First-principles data

CH3C(C)C(CH3)O(a) → CH3C(C)C(CH2)O(a) + H(a) on the Ru(0001) facet | harmonic transition-state theory on RPBE//rev-vdW-DF2 | log10 of the forward rate constant in s⁻¹ at 200 °C 4.3 | log10 of the forward rate constant in s⁻¹ at 300 °C 5.7 | log10 of the forward rate constant in s⁻¹ at 400 °C 6.7 | log₁₀(k_−1/s⁻¹), reverse step, per site with θ = 1 for each reacting adsorbate, T = 300 °C 6.7
the reaction Al(CH3)3* → Al(CH3)2* + CH3* on Mo(110) precovered with 10.7 F per nm², 1.12 nm² cell | harmonic transition-state theory on r2SCAN+rVV10//rev-vdW-DF2 (remark: the same calculation in rev-vdW-DF2 missed its lab check on clean surfaces' barriers; the layer rearranges into a higher form than its reference, and a lower one may exist; the layer has a lower arrangement that the search missed; the saddle has no imaginary mode on a rigid slab; may be too fast, as any rise to the separated fragments isn't counted) | log10 of the forward rate constant in s⁻¹ at 200 °C 9.2 | log10 of the forward rate constant in s⁻¹ at 300 °C 9.7 | log10 of the forward rate constant in s⁻¹ at 400 °C 10.2
dissociation of adsorbed Rh(cyclo[C(CH2)CHCHCHCH]) into Rh* and cyclo[C(CH2)CHCHCHCH]* on Rh(211) | harmonic transition-state theory on r2SCAN+rVV10//rev-vdW-DF2 (remark: the same calculation in rev-vdW-DF2 missed its lab check on barriers; the slab's lower magnetic state isn't used) | log10 of the forward rate constant in s⁻¹ at 200 °C 7.7 | log10 of the forward rate constant in s⁻¹ at 300 °C 8.6 | log10 of the forward rate constant in s⁻¹ at 400 °C 9.3 | log₁₀(k_−1/s⁻¹), reverse step, per site with θ = 1 for each reacting adsorbate, T = 300 °C 9.7
IrH(CO)2(a) → Ir(CO)2(a) + H(a) on the Ir(111) facet | harmonic transition-state theory on r2SCAN+rVV10//rev-vdW-DF2 (remark: the same calculation in rev-vdW-DF2 missed its lab check on barriers) | log10 of the forward rate constant in s⁻¹ at 200 °C 10.9 | log10 of the forward rate constant in s⁻¹ at 300 °C 11.1 | log10 of the forward rate constant in s⁻¹ at 400 °C 11.4 | log₁₀(k_−1/s⁻¹), reverse step, per site with θ = 1 for each reacting adsorbate, T = 300 °C 11.3